With r2SCAN+rVV10//rev-vdW-DF2, we obtain for BH3* dissociation into BH2* + H* on the Ru(10-15) surface at an acac coverage of 1.8 nm⁻² (1.69 nm² cell, acac: acetylacetonate) (remark: the same calculation in rev-vdW-DF2 missed its lab check on clean surfaces' barriers; the barrier may be too high, as the path starts above the reactants' lowest state) a barrier height from the adsorbed reactant to the transition state of 0.39 eV and an E_a of the reverse step, with the products adsorbed apart as the reference of 1.25 eV.
Calculations on an In atom (with a share of the trapped electrons; neighbours O at 2.06, 2.22, 2.22 and 2.25 Å; nearest metal In at 2.84 Å; 2.06 Å from the defect) at an O vacancy with one H 2.9 Å away (charge -1; as H on metal; the missing O was bonded to 2 Ga and 1 Zn; the metals nearest to the vacant site are In at 2.1 Å, In at 2.1 Å, Zn at 2.2 Å, Zn at 3.3 Å and Ga at 3.4 Å) in amorphous In-Ga-Zn oxide (In:Ga:Zn = 2:1:2) with DFT (r2SCAN) (remark: such values missed their lab check, which had only other elements; a learned potential made the glass; it may ionize in a larger cell; metals trap two of the electrons, and in HSE06 such forms are almost never as stable as charge +1; includes a lasting rearrangement of the glass) yield an indium-115 quadrupolar coupling C_Q of -192 MHz and an electric-field-gradient (EFG) asymmetry η of 0.39.
Calculations on the half-reaction [WOF3(H2O)2](aq) + H⁺(aq) + e⁻ ⇌ [WF3(OH)(H2O)2](aq) with ωB97M-V/SMD//B3LYP-D4 with no outer waters (remark: this method missed its lab check; the method's mean absolute error on like measurements is 0.49 V) yield a standard electrode potential vs SHE of -0.75 V.
With r2SCAN+rVV10, we obtain for the band of the antisymmetric deformation of CH3 bonded to C (mixed with the scissor of CH2 bonded to C and N; 2 modes per cell) at the reacting site before the step O-Hf(NEtMe)(OH)2* + H2O → O-Hf(OH)3* + HNEtMe (earlier: Hf(NEtMe)4 binds at O-H and loses NEtMe as HNEtMe, then H2O replaces the grafted group's NEtMe with OH, releasing HNEtMe (twice)) on α-cristobalite SiO2(101) with 4.9 single silanols per nm² (1.6 nm² cell) a portion of the band attributable to the stated motion of 65 %.
Calculations on vacancy-mediated K diffusion in zirconium carbide (Fm-3m) (Zr-site substitutional–vacancy pair, vacancy also on the Zr site) with PBEsol on r2SCAN geometries (remark: not checked against measurements; a lower path may be missing; activation energies built on it missed their lab check) yield a migration barrier in all three dimensions of 5.18 eV and a peak energy of the highest impurity–vacancy exchange step, measured from the most strongly bound impurity–vacancy pair of 5.18 eV.
Calculations on a single Mo adatom on two layers of pseudomorphic Rh on Cu(111) with r2SCAN+rVV10 (remark: not checked against measurements; the search for paths was incomplete; the adatom is metastable, as it's lower once it enters or rearranges the surface; it may sink or react before it hops; a saddle lies slightly off the traced path; a lower route may have been missed; the adatom is partly embedded, or the surface buckles under it; probably depends on the cell's size; the slab's magnetism may be an artefact; the added element's arrangement is assumed) yield a surface migration energy by the hopping mechanism, easiest direction of 0.437 eV and an adatom migration barrier for hopping in the second most favourable direction of 0.790 eV.
Calculations on (001) cleavage through a layer of substitutional Re on Mo sites in molybdenum disilicide (I4/mmm) (C11b structure, 2.44 Re per nm² or 1 per 4 primitive cells of the plane, charge-neutral cell, cleaved between atomic planes 1.33 Å apart, Si-terminated on both sides) with DFT (r2SCAN) yield a cleavage stress σ at an opening of 2.2 Å (unrelaxed) of 4.64 GPa.
With PBEsol + spin-orbit coupling + Landauer transport, we obtain for hydrogen at a Σ7 (321)[-111] symmetrical tilt grain boundary in face-centered cubic iridium (interstitial site, solute coverage 1.21 atoms/nm²) (remark: the same calculation in r2SCAN missed its lab check on pure metals' clean boundaries; may not be converged) a change in specific resistance relative to the clean grain boundary of -0.024 fΩ m², a resistance-area product of 0.719 fΩ m², an average reflection probability R of 57.9 % and a Landauer conductance per unit cross-sectional area of 0.8052 ×10¹⁵ S/m².
Calculations on the sixth intermediate in the aqueous cleavage of the Si-N bond of Si(NHSiH3)(NH2)2-NH2 (a cluster model of silicon nitride) by HF with HCl (3 further explicit waters, etchant at 1 mol/L, its parts already together, associative path; at this point: adduct) with B3LYP-D4/C-PCM yield a d(Si–N) for the bond to the leaving group of 1.995 Å.
Calculations on F on O's site next to interstitial H in theta-Al2O3 (C2/m) (charge -1, spin 1/2, on the O site with 3 Al at a mean 1.83 Å, about C1 symmetry, nucleus: O with 4 Al at 1.80 to 1.97 Å, 1.8 Å from the atom with the most spin) with r2SCAN on HSE06 geometries (remark: this charge is never the stable one; in a test radical the isotropic part was over 25% off the all-electron value) yield a ¹⁷O A_iso of -91.0 MHz and an anisotropic ¹⁷O hyperfine coupling constant b (A∥ = a + 2b) of -6.47 MHz.
With DFT (r2SCAN), we obtain for an O interstitial (O_i) in aluminum nitride (M_tot = 1 μ_B at q = +1, M_tot = 0 μ_B at q = 0) (remark: the same atoms are lower as another defect; this method missed its lab check) an ε(+/0) − E_v of 0.54 eV and an E_c − ε(+/0) of 4.36 eV.
With rev-vdW-DF2, we obtain for F_Se in freestanding 1L WSe2 (2H phase, biaxial strain ε = +2%) (remark: a lower bound, as the guest's own compounds aren't counted; not checked against measurements) an E_f (q = 0, W-rich, μ_F from F2 gas) of -1.00 eV and an E_f (q = 0, Se-rich, μ_F from F2 gas) of -0.28 eV.
Calculations on Cu3Pt(100) surface (Pm-3m) (L12 structure, 18.4 Å slab, relaxed in the 1×1 cell, cut between atomic planes 1.84 Å apart, with Cu and Pt outermost on one side and Cu on the other, on the side cut with Cu and Pt outermost, for the outermost Pt atom) with DFT (r2SCAN) yield an outward displacement from the ideal bulk position of -0.01 Å, a displacement parallel to the surface from the ideal bulk site of 0.00 Å, a QTAIM atomic charge of -0.56 e and a shortest Pt-Cu interatomic distance of 2.581 Å.
Calculations on a Ga atom (bonded to 4 O; 3.21 Å from the defect) at an O vacancy holding one H (charge +1; as H on metal; the missing O was bonded to 1 In, 1 Ga and 1 Zn; nearest metals Ga at 1.8 Å, Zn at 1.9 Å, In at 2.3 Å, Ga at 3.2 Å and Ga at 3.5 Å) in amorphous In-Ga-Zn oxide (In:Ga:Zn = 3:2:1) with HSE06 on r2SCAN geometries (remark: such values missed their lab check; a learned potential made the glass; the sign means little, as η is near 1) yield a ⁷¹Ga quadrupole coupling C_Q (eQV_zz/h) of 19.0 MHz.
With r2SCAN+rVV10, we obtain for an unsupported (-111) nanosheet comprising 6 cationic layers of m-Hf0.5Zr0.5O2 (P21/c) (Hf and Zr in alternate planes, bare, doped with 1 Ta for Hf and 1 N for O per 44 Å² cell, dopants in the second cation layer) (remark: not checked against measurements) a minimum Ta–N distance of 2.04 Å and a mean per-bond change in bond vector at large distances from the dopants of 0.01 Å.
With hybrid DFT (HSE06), we obtain for a defect pair of Sc substituting for Hf and Zr substituting for Hf (ScHf–ZrHf) in monoclinic hafnium oxide (P21/c) (charge +1, spin 1, about C1 symmetry, nucleus: O with 2 Hf at 2.16 to 2.26 Å and 1 Sc at 2.19 Å, 2.73 Å from the atom with the most spin) a ¹⁷O A_iso of -25.9 MHz, an anisotropic ¹⁷O hyperfine coupling constant b (A∥ = a + 2b) of -57.7 MHz, a C_Q(¹⁷O) of -13.5 MHz, an EFG asymmetry (V_xx − V_yy)/V_zz of 0.11, a spin-up minus spin-down electron count in the atom's Voronoi cell of 0.809 electrons and a s-orbital spin population in the atom's PAW sphere of 0.012 electrons.
Calculations on a defect pair of Si substituting for Ga and a vacant Ga site (SiGa–VGa) in IGZO (P2/m) (ordered-cation model, N↑ − N↓ equivalent to 1 μB at q = -1 and 0 μB at q = -2, q = -1 not in its lowest-energy configuration but a metastable one) with HSE06 + one-dimensional multiphonon theory (remark: one charge is never the lowest (negative U); such values missed their lab check badly, and real capture can be far faster) yield a direct NMP electron capture cross section, 300 K, charge state -1 of 5.6e-18 cm², a direct NMP electron capture cross section, 150 K, charge state -1 of 1.3e-18 cm², a direct NMP electron capture cross section, 450 K, charge state -1 of 1.1e-17 cm², an electron capture coefficient C_n at 300 K by direct multiphonon capture, initial charge state -1 of 1.3e-10 cm³/s and a local Arrhenius activation energy of the electron-capture cross-section σ_n at about 300 K, trap charge -1 before capture of 0.05 eV.
Calculations on the gas-phase ligand exchange PtH2(CH3)Cp + AlH3 → PtH3Cp + AlH2(CH3) with transition-state theory with Eckart tunneling on PBE0-D3(BJ)//ωB97X-D3(BJ) (remark: not checked against measurements; one step's saddle wasn't found in DFT) yield a log10 k at 100 °C (high-pressure limit, k in cm³ molecule⁻¹ s⁻¹) of -16.9, a log10 k at 200 °C (high-pressure limit, k in cm³ molecule⁻¹ s⁻¹) of -16.2, a log10 k at 300 °C (high-pressure limit, k in cm³ molecule⁻¹ s⁻¹) of -15.7 and a log10 k at 400 °C (high-pressure limit, k in cm³ molecule⁻¹ s⁻¹) of -15.3.
With LC-ωPBE-D3(BJ)/SMD//B3LYP-D4, we obtain for Ge–Si bond scission in aqueous GeH2(OH)-SiH3, a molecular model of SiGe, by H2O with the aid of H3PO4 (adduct-free direct pathway, 1 M etchant, 3 added explicit waters) (remark: this method missed its lab check; the change with temperature is unreliable; ωB97M-V's barriers for Ge and SiGe are far above those from measured etch rates) a lg(k/s⁻¹) per bond from Eyring theory at 80 °C and c(etchant) = 1 mol/L of -15.1 and a lg(k/s⁻¹) per bond from Eyring theory at 160 °C and c(etchant) = 1 mol/L of -11.8.
With PBEsol on rescaled r2SCAN geometries, we obtain for cleavage along the (210) plane of strontium oxide (Fm-3m) (cleaved between atomic layers 1.15 Å apart, each surface terminated by both Sr and O) (remark: not checked against measurements) an ideal work of separation W_sep to create two unrelaxed surfaces of 2.26 J/m2 and a maximum traction under rigid separation (estimated at the r2SCAN peak-traction opening) of 13.2 GPa.
With DFT (r2SCAN), we obtain for an O atom (bonded to 1 Ga and 2 Zn at 1.86 to 1.95 Å) in gallium zinc oxide (amorphous, 1 Ga per 2 Zn) (no defects, quench #4) (remark: such values missed their lab check; a learned potential made the glass) a ¹⁷O C_Q of 4.33 MHz and an electric-field-gradient (EFG) asymmetry η of 0.41.
Calculations on [Ce(C7H3NO4)(H2O)6]⁺(aq) (capped square antiprismatic, doublet, ligand bound by 2 carboxyl O and 1 ring N; ligand, in any protonation state: dipicolinate) with ωB97M-V/SMD//B3LYP-D4 with no outer waters yield a highest occupied orbital eigenvalue ε_H of -8.707 eV, a LUMO level (possibly a diffuse orbital) of 0.264 eV, a solvation energy ΔE_solv in implicit solvent of -530.6 kJ mol⁻¹ and a dipole moment relative to the centre of mass of 22.03 D.
Calculations on gaseous SbMe2(NiPr2) (name: (diisopropylamido)dimethylantimony) with binary-encounter-Bethe (BEB) theory on Hartree-Fock orbitals with an ωB97M-V threshold (remark: not checked against measurements) yield an electron kinetic energy at the ionisation cross-section peak (E_peak) of 72 eV.
Calculations on Sb substituting for Ni (SbNi) in nickel disilicide (Fm-3m) (chemical potentials bounded by the elemental phases or spontaneous vacancy formation, competing compounds not considered) with RPBE on r2SCAN geometries (remark: not checked against measurements) yield a dissolution energy of Sb from bulk Sb (Ni-rich) of 5.07 eV and a dissolution energy of Sb from bulk Sb (Si-rich) of 4.13 eV.
With HSE06 ΔSCF on r2SCAN+rVV10 geometries, we obtain for a surface F atom (bonded to Si, and to Ta of the adsorbate; level with the adsorbate-free surface's top heavy atom) beside intact adsorbed TaCl5 on β-Si3N4(0001) with 6.0 F and 6.0 NH per nm² (coverage 0.67 per nm²) (remark: its lab check passed, but had no case like this) a F 1s core-level binding energy (CLBE, from the surface's pre-adsorption vacuum level, aligned to one measured peak) of 692.44 eV.
Calculations on the CH3N(CH2)CH2CH2N(CH3)CH3 adsorbate on the CoAl(110) slab with mixed Al–Co termination and a pre-existing adlayer of 4.4 AlCl units per nm² (supercell area of 0.91 nm²) with rev-vdW-DF2 yield a smallest bond length between C of the adsorbate and Co of the surface of 2.04 Å, a smallest bond length between C of the adsorbate and Al of the surface of 2.48 Å, a smallest bond length between H of the adsorbate and Co of the surface of 1.68 Å, a smallest bond length between N of the adsorbate and Al of the surface of 2.11 Å, a C–H bond length in the adsorbate of 1.19 Å and a longest C-N bond length in the adsorbate of 1.51 Å.
Calculations on an In atom (bonded to 6 O at 2.03 to 2.29 Å) in indium gallium oxide (amorphous, 1 In per 1 Ga) (no defects, quench #8) with DFT (r2SCAN) (remark: such values missed their lab check, which had only other elements; a learned potential made the glass) yield an indium-115 quadrupolar coupling C_Q of -228 MHz and an electric-field-gradient (EFG) asymmetry η of 0.62.
Calculations on the close-packed B-type step (triangular microfacet) on the Ti-terminated (111) surface of titanium nitride (Fm-3m) (unreconstructed monolayer-high step on vicinal (221) with 8.6 Å wide terraces, second most favorable edge termination in PBEsol at the midpoint of the chemical potential range, 2-fold Ti as its least coordinated atom, N-deficient by 0.33 atoms per step repeat compared with bulk plus terraces, at the 2-fold coordinated Ti atom with a 2.53 Å bond cutoff) with DFT (PBEsol) yield a z − z_bulk (z along the outward normal of the vicinal surface) of -0.22 Å, an average change from bulk in the lengths of bonds to neighboring atoms of -6.1 % and an occupied d-band center relative to the Fermi level of -2.00 eV.
Calculations on an N atom (bonded to 2 Si at 1.73 to 1.74 Å and 1 Ga at 1.88 Å; 0.0 Å from the defect's centre; 1.1 Å into the amorphous Si3N4 from the interface at the metal face (0001) of Al0.25Ga0.75N) at an N dangling bond (backed by two Si and one Ga) (charge -1; 1.1 Å into the amorphous Si3N4 from the interface at the metal face (0001) of Al0.25Ga0.75N) in a stack of Si3N4/Al0.25Ga0.75N stack with interfaces on the polar Al0.25Ga0.75N faces with PBEsol ΔSCF on HSE06 geometries (remark: atoms' shifts narrowly missed their lab check; one small model of the interface; includes this model's interface dipole) yield a N 1s XPS peak shift towards higher binding energy from the mean peak position inside defect-free Al0.25Ga0.75N of -1.44 eV, a ΔE_init(N 1s) relative to the mean binding energy inside defect-free Al0.25Ga0.75N of -1.87 eV and a total N 1s BE shift minus its initial-state part (ref. mean line inside defect-free Al0.25Ga0.75N) of 0.43 eV.
Calculations on the pre-reactive complex for the protonolysis reaction InCl2I + HI → InClI2 + HCl in the gas phase (multiplicity = 1) with ωB97M-V//ωB97X-D3(BJ) (remark: not checked against measurements) yield a relative enthalpy ΔH at 298 K (isolated reactants taken as zero) of -29.1 kJ mol⁻¹.
With hybrid DFT (HSE06), we obtain for a defect pair of Y substituting for Hf and a vacant O site (YHf–VO) in hafnium silicate (I41/amd) (charge 0, spin 1/2, about Cs symmetry, nucleus: Hf with 7 O at 2.06 to 2.24 Å, 3.14 Å from the atom with the most spin) (remark: this charge is never the stable one; the isotropic part lacks core polarization) a hafnium-177 hyperfine interaction tensor eigenvalue closest to zero of -1.30 MHz, a ¹⁷⁷Hf A-tensor eigenvalue of intermediate magnitude of -7.06 MHz and a largest-magnitude principal value of the ¹⁷⁷Hf hyperfine tensor of -7.31 MHz.
Calculations on a Ga atom (bonded to 4 O at 1.85 to 1.87 Å) in amorphous oxide with a metal composition of In:Ga:Zn = 1:1:4 (no defects, quench #6) with HSE06 on r2SCAN geometries (remark: such values missed their lab check; a learned potential made the glass) yield a ⁷¹Ga quadrupole coupling C_Q (eQV_zz/h) of -10.3 MHz.